## ordered In0.5Sc0.5N (space group P-3m1)
HLE16 results
hole mass (harmonic mean over directions): 0.339 m_e

## CsIF6 (cesium hexafluoroiodate(V)) (space group R-3m)
TASK results
remark: doubtful
hole mass (harmonic mean over directions): 8.004 m_e

## SnZn5SeTe5 (space group Cm)
r2SCAN meta-GGA results
hole mass (harmonic mean over directions): 0.502 m_e

## C14H8N2 (space group P2_1), at p = 3 GPa
DFT-LDA results
remark: doubtful: this method may have relaxed the cell to another structure than the given one
hole mass (harmonic mean over directions): 1.843 m_e

## CFN (space group Imm2)
DFT-LDA results
remark: doubtful
hole mass (harmonic mean over directions): 3.147 m_e

## ScSbLa2O6 (space group R3)
r2SCAN meta-GGA results
remark: doubtful
hole mass (harmonic mean over directions): 4.163 m_e

## PtSnSe3 (space group C2/m)
GLLB-SC results
hole mass (harmonic mean over directions): 0.922 m_e

## SO3 (sulfur trioxide) (space group P2_1/c), +4.5% shear deformation between [001] and [010]
r2SCAN+D3(BJ) results
hole mass (harmonic mean over directions): 3.562 m_e
median energy of the optical transitions: 11.61 eV
energy relative to the unstrained cell: 0.833 meV/atom
shear stress: 0.475 GPa

## PbCd2ZnSe4 (space group Cm)
r2SCAN meta-GGA results
hole mass (harmonic mean over directions): 0.651 m_e
energy relative to the Pm order with 62% unlike pairs: -8.251 meV/atom

## C7H6Bi2 (space group P21)
rVV10 results
hole mass (harmonic mean over directions): 0.591 m_e
shear modulus (Hill average): 1.78 GPa
Young's modulus (Hill average): 5.05 GPa
Poisson's ratio (Hill average): 0.418

## Zn4SSe3 (space group Amm2), -0.5% uniaxial strain along [010]
AM05 results
hole mass (harmonic mean over directions): 0.272 m_e

## palmierite-type strontium orthovanadate, -1.5% (0001) biaxial strain
DFT (PBEsol) results
remark: doubtful
hole mass (harmonic mean over directions): 1.890 m_e

## vacancy-ordered double perovskite Rb2SeBr6 (space group Fm-3m)
DFT (PBEsol) results
remark: doubtful
hole mass (harmonic mean over directions): 0.993 m_e

## Rb2CuAuCl2Br4 (space group I4/mmm)
r2SCAN meta-GGA results
hole mass (harmonic mean over directions): 0.261 m_e

## AgC6F5 (pentafluorophenylsilver) (space group Cmcm), +1.12% shear deformation between [001] and [100]
DFT-LDA results
hole mass (harmonic mean over directions): 1.052 m_e

## Hf2Sn2S7Se (space group P3m1)
DFT-LDA results
hole mass (harmonic mean over directions): 0.529 m_e

## KMnCl3 (space group Pm-3m), at 1 GPa
DFT (PBEsol) results
hole mass (harmonic mean over directions): 0.958 m_e
largest spin moment on one atom: 4.239 μB
experiment: KMnCl3 (β, Pnma) at ambient pressure: ordered moment = 3.78 μB (for Mn, spiral magnetic structure)

## BaHfN2O8 (space group P-3m1)
DFT-LDA results
remark: doubtful
hole mass (harmonic mean over directions): 2.479 m_e

## CsH (cesium hydride) (space group Pm-3m), +3% (111) biaxial strain
r2SCAN meta-GGA results
hole mass (harmonic mean over directions): 0.531 m_e
energy relative to the unstrained cell: 3.133 meV/atom
mean in-plane stress, positive in tension: 0.626 GPa

## Sc2PSbO8 (space group Cmmm)
DFT (PBEsol) results
hole mass (harmonic mean over directions): 1.975 m_e
shear modulus (Hill average): 107.4 GPa
Young's modulus (Hill average): 274.4 GPa
Poisson's ratio (Hill average): 0.277
longitudinal speed of sound in a polycrystal: 8.509 km/s

## Sn2Ta2O7 (space group C2/m)
DFT (PBEsol) results
hole mass (harmonic mean over directions): 0.874 m_e

## NaCl-type strontium oxide
optB86b-vdW results
hole mass (harmonic mean over directions): 0.837 m_e

## Ta2O5 (tantalum pentoxide) (space group C2/m), +2.4% uniaxial deformation along [001], cell otherwise fixed
HSE06 hybrid DFT results
remark: doubtful
hole mass (harmonic mean over directions): 1.278 m_e

## La4SiGeBr4 (space group P2/m)
rev-vdW-DF2 results
remark: doubtful
hole mass (harmonic mean over directions): 0.825 m_e

## SrMg2P2O8 (space group R-3)
r2SCAN meta-GGA results
remark: doubtful
hole mass (harmonic mean over directions): 2.400 m_e

## brownmillerite-type Sr2In2O5, -0.8% (100) biaxial strain
DFT (PBEsol) results
remark: doubtful
hole mass (harmonic mean over directions): 0.732 m_e

## Al4CO4 (aluminum tetraoxycarbide) (space group Cmc2_1), +1% [001] uniaxial strain
DFT-LDA results
remark: doubtful
hole mass (harmonic mean over directions): 5.845 m_e

## Kr (krypton) (space group Fm-3m), at p = 4 GPa
rVV10 results
remark: doubtful
hole mass (harmonic mean over directions): 1.052 m_e

## Al2Te2S3 (space group C2/m), fixed Ga2Te2S3 cell
r2SCAN+D3(BJ) results
hole mass (harmonic mean over directions): 0.253 m_e

## InGaSSe, 2D form, -0.75% equibiaxial in-plane strain
DFT (PBEsol) results
hole mass (harmonic mean over directions): 0.747 m_e
energy relative to the unstrained cell: 0.992 meV/atom
mean in-plane stress, positive in tension: -0.328 N/m

## Ca2OF2 (space group P-3m1)
TASK results
remark: doubtful
hole mass (harmonic mean over directions): 3.065 m_e

## C30H12O4 (space group P-1), at 6 GPa
r2SCAN+D3(BJ) results
hole mass (harmonic mean over directions): 1.017 m_e